DFT (r2SCAN) predicts that copper beryllium indium sulfide (CuBeInS3) (Cc) has a net moment of 0.00 μB per atom.
When LiPO3 (phase not stated) is measured, the density is 2.55 g/cm³ (powder, 293 K). DFT (r2SCAN) gives LiPO3 (P4122) a density of 2.14 g/cm³, an energy above competing phases of 28 meV/atom and a cohesive energy of 5.12 eV/atom.